DFT results

Q: What does harmonic transition-state theory on r²SCAN+rVV10//rev-vdW-DF2 give for the reaction Mo(N(CH3)2)4* → Mo(N(CH3)2)3* + N(CH3)2* on Si-terminated tetragonal MoSi2(112) precovered with 3.6 N(CH3)2 per nm² (slab area 1.65 × 10⁻¹⁴ cm² per cell) (remark: the same calculation in rev-vdW-DF2 missed its lab check on clean surfaces' barriers; may be too fast, as any rise to the separated fragments isn't counted)?
A: The log10 kf(200 °C) in s⁻¹ is 0.0, the log10 kf(300 °C) in s⁻¹ is 2.0, the log10 kf(400 °C) in s⁻¹ is 3.4 and the log10 of the reactive uptake coefficient at 300 °C, excluding site blocking by the layer is -9.9.

Task: estimate the HSE06 result for substitutional N on an O site with added H near the amorphous Al2O3/amorphous In3GaZn2O8 interface (2.4 Å into the a-In3GaZn2O8 from interface 1) (remark: one site in one model; a metastable level; the glass itself may hold the carrier; the passivant doesn't stay bonded at the defect; includes a wider rearrangement of the stack; this method missed its lab check).
Answer: trap energy ET − EV for the +2/+1 transition, with respect to the a-In3GaZn2O8 valence band 2.05 eV

Task: estimate the RPBE//r²SCAN+rVV10 result for the etch step (*O)3Si(NH2) + HCl(g) → (*O)2SiCl(NH2) + *OH (HCl breaking the Si-O back bond) on α-cristobalite SiO2(101) with 4.9 NH2 per nm² (simulation box with 1.63 nm² in-plane area) (remark: r2SCAN+rVV10 missed its lab check on barriers; a higher saddle may lie on the way; the surface is metastable, as it has a lower form).
Answer: ΔETS vs. isolated reactants 1.57 eV and reverse barrier 0.27 eV

Q: What does r2SCAN give for migration of the He interstitial in trimolybdenum silicide (Mo3Si) (space group Pm-3n, cubic) (remark: not checked against measurements)?
A: The migration barrier for 3D diffusion without ZPE correction is 0.26 eV and the Em (3D diffusion, with ZPE) is 0.25 eV.

Q: What does HSE06 give for Al on Si's site next to Ge on Si's site in 4H-SiC (space group P63mc) (on the hexagonal site of Si and the hexagonal site of Si, net spin 1 μB at charge 0 and 0 μB at charge -1) (remark: the pair isn't bound at some charges; such energies were too low in their lab check)?
A: The photon energy of vertical emission on electron capture at charge 0, if radiative is 2.77 eV and the optical ionization energy (vertical) for hole detrapping from charge 0 is 0.37 eV.

Q: What does DD-PBE0 on HSE06 geometries give for a Cd–Fe defect pair (Cd_Ga–Fe_Ga) in gallium nitride (GaN) (charge -1, spin 5/2, about Cs symmetry, nucleus: Cd with 4 N at 2.17 to 2.19 Å, part of the defect, 3.19 Å from the atom with the most spin)?
A: The N↑ − N↓ in the atom's Voronoi cell is 0.012 electrons.

Q: What does HSE06 on r²SCAN geometries give for a Ga atom (bonded to 5 O; to 4 O without the defect; 2.85 Å from the defect) at interstitial H (charge -1; as H on metal; nearest metals Zn at 1.7 Å, Ga at 1.7 Å, Ga at 2.8 Å, Ga at 3.0 Å and Ga at 3.4 Å) in amorphous oxide of Ga and Zn in the atomic ratio 2:1 (remark: such values missed their lab check; a learned potential made the glass; usually not the lowest form at this charge)?
A: The nuclear quadrupole coupling constant C_Q of ⁷¹Ga is 25.1 MHz.

Task: estimate the r²SCAN-D4/SMD//B3LYP-D4 result for hydrolytic cleavage of the indium–arsenic bond of the InAs model compound In(OH)2(H2O)-AsH2 by H2O in an aqueous medium (pure-water hydrolysis, 2 explicit water molecules added) (remark: this method missed its lab check; the metal has fewer neighbors than in many solids, so may react far more easily than its film; the metal may hold too few waters; ωB97M-V's barriers on metals are below measured ones).
Answer: largest free energy barrier at 25 °C measured from the reactants or any preceding minimum 93.4 kJ mol⁻¹ and log10(k_Eyring/s⁻¹) per bond at 25 °C in pure water -3.6

Task: estimate the r²SCAN on HSE06 geometries result for a Mo-on-Zr substitution (Mo_Zr) in monoclinic zirconia (charge +1, spin 1/2, about C1 symmetry, nucleus: O with 1 Mo at 1.93 Å and 2 Zr at 2.15 to 2.24 Å, 1.93 Å from the atom with the most spin) (remark: in a test radical the isotropic part was over 25% off the all-electron value).
Answer: Fermi contact hyperfine coupling a_iso of ¹⁷O -2.04 MHz and ¹⁷O dipolar hyperfine coupling T (A∥ = a_iso + 2T) -6.30 MHz

Task: estimate the r²SCAN-D4/SMD//B3LYP-D4 result for the splitting of the Si–N linkage of Si(OH)3-NHSi(OH)3 (a molecular model of silicon nitride) by a pair of HF molecules in aqueous media (3 extra explicit H2O, [preassociated etchant] = 1 M, associative mechanism) (remark: this method missed its lab check).
Answer: Gibbs energy change ΔG for forming the prereaction complex from the separated reactants at 25 °C 5.3 kJ mol⁻¹, free energy of TS1 with respect to the isolated reactants at 25 °C (Si–F formation with 2 H transfers) 22.1 kJ mol⁻¹, free energy ΔG of the reaction intermediate referenced to infinitely separated reactants (adduct, 25 °C) -19.1 kJ mol⁻¹, relative free energy of TS2 at 25 °C (Si-N cleavage, separated reactants taken as zero) -8.1 kJ mol⁻¹ and relative free energy of the product complex (PC) at 25 °C, with the sum of the isolated reactants set to zero -69.9 kJ mol⁻¹

Task: estimate the PBEsol ΔSCF on r²SCAN+rVV10 geometries result for a Sn atom (bonded to 2 Cl, and to O of the surface) of intact adsorbed SnCl2 on hydroxyl-covered (0001) face of alpha-Al2O3 bearing 15.3 bridged OH groups per square nanometre (θ = 0.73 nm⁻²) (remark: its lab check passed, but had no case like this; its calibration, in a metal, may not carry over).
Answer: BE(Sn 3d5/2) relative to E_vac of the surface prior to adsorption (single-line experimental calibration) 490.68 eV

Task: estimate the r2SCAN result for a F–Y defect pair (F_O–Y_Hf) in monoclinic hafnium oxide (charge 0, on the O site with 3 Hf at 2.04 to 2.14 Å, atom: Hf with 6 O at 2.04 to 2.22 Å and 1 F at 2.11 Å, 2.1 Å from the defect).
Answer: ground-state Bader charge of Hf 2.65 e and change in Hf Bader charge relative to the perfect crystal 0.00 e